Simulation summary

We ran r2SCAN meta-GGA on Mg at the Σ3 symmetric tilt boundary with (112) boundary plane and [11̄0] tilt axis in fcc Cu (replacing copper 3.2 Å from the grain-boundary plane, one solute atom for every 0.63 nm²) (remark: this method missed its lab check) and found that its segregation energy from a substitutional site in bulk Cu (negative if bound) is -0.26 eV. When Zn segregant at the N-terminated Cu(111)/WC-type TaN(0001) coincidence interface (area per solute 0.66 nm², supercell with 4:3 surface cells, rotation angle 30°, in-plane strains in TaN of -0.6% and -0.6%) is calculated with r2SCAN meta-GGA (remark: not checked against measurements; an idealized interface, with no sites tried inside the TaN), the segregation energy from a substitutional site in bulk Cu (negative if bound) (most stable site) is -0.05 eV.